ordered Ge₁.₅Si₁.₅N₄ [P3], neutral Li at an interstitial site, 28-atom cell, μi = μi(pure element) by LAK (remark: doubtful: it includes the strain energy of another functional's geometry) -> defect formation enthalpy ΔHf 1.6 eV
In₃Sc₂Y₃N₈ [Cm], neutral missing N atom (site 8 of 8), 32-atom cell, μi = μi(pure element) by MACE-MPA-0 (machine-learned potential) -> defect formation enthalpy ΔHf 2.0 eV
CuBa₂O₂F₂ [I4/mmm], neutral missing Cu atom, 35-atom cell, μi = μi(pure element) by r2SCAN+SOC (remark: doubtful: it includes the strain energy of another functional's geometry) -> defect formation enthalpy ΔHf 1.2 eV
PbSi₅Ge₆ [P3m1], neutral missing Ge atom (site 2 of 6), 36-atom cell, μi = μi(pure element) by MACE-MPA-0 (machine-learned potential) (remark: doubtful: the cell's symmetry or starting geometry may have kept it from a lower structure) -> defect formation enthalpy ΔHf -0.2 eV
Pd₅VAs [P4/mmm], neutral missing As atom, 28-atom cell, μi = μi(pure element) by r2SCAN+rVV10 -> defect formation enthalpy ΔHf 2.2 eV
CrMo₂VO₆ [R3], neutral Mo self-interstitial, 40-atom cell, μi = μi(pure element) by r2SCAN-L (remark: doubtful: it includes the strain energy of another functional's geometry) -> defect formation enthalpy ΔHf 2.8 eV
Mn₂LaBSi₂ [P4/mmm], neutral antisite Si on the Mn sublattice, 24-atom cell, μi = μi(pure element) by HSE06 hybrid DFT (remark: doubtful: it includes the strain energy of another functional's geometry) -> defect formation enthalpy ΔHf 1.9 eV
beryllium oxide (BeO) [P6₃/m], neutral He at an interstitial site, in the beryllium-rich limit, using a cell of 36 atoms by MS2 (remark: doubtful: it includes the strain energy of another functional's geometry) -> defect formation enthalpy ΔHf 0.3 eV
ZnSr₄ [I4/mmm], neutral O at an interstitial site, in the zinc-rich limit, using a cell of 25 atoms by r2SCAN+rVV10 -> defect formation enthalpy ΔHf -5.5 eV
Zr3PdAu2Zn3 [P-62m], neutral Zr vacancy, 27-atom cell, from the pure elements by HSE06 hybrid DFT (remark: doubtful: it includes the strain energy of another functional's geometry) -> defect formation enthalpy ΔHf 2.5 eV
cubic Laves phase Fe₂Zr, neutral missing Zr atom, in the iron-rich limit, using a cell of 24 atoms by MACE-MPA-0 (machine-learned potential) -> defect formation enthalpy ΔHf 2.0 eV
ordered W₀.₇₅Mo₀.₂₅ [P4/mmm], neutral missing W atom (next to 4 Mo and 4 W), in the tungsten-rich limit, using a cell of 32 atoms by HSE06 hybrid DFT (remark: doubtful: it includes the strain energy of another functional's geometry) -> defect formation enthalpy ΔHf 4.2 eV
MoHf₃C₂Si₂ [P3m1], neutral missing C atom (next to 3 Hf and 3 Mo), 32-atom cell, μi = μi(pure element) by r2SCAN+D3(BJ)+SOC (remark: doubtful: it includes the strain energy of another functional's geometry) -> defect formation enthalpy ΔHf 2.1 eV
PdSr₃ [Cmcm], neutral O at an interstitial site, in the palladium-rich limit, using a cell of 24 atoms by SevenNet-0 (machine-learned potential) -> defect formation enthalpy ΔHf -4.5 eV
Nb₃SiN [Cmcm], neutral B at an interstitial site, 30-atom cell, μi = μi(pure element) by GGA-PBEsol -> defect formation enthalpy ΔHf 2.0 eV
Al8PAs5Sb2 [Pm], neutral Sb-on-As antisite (site 4 of 5), 48-atom cell, from the pure elements by MS-B86bl (remark: doubtful: it includes the strain energy of another functional's geometry) -> defect formation enthalpy ΔHf 1.0 eV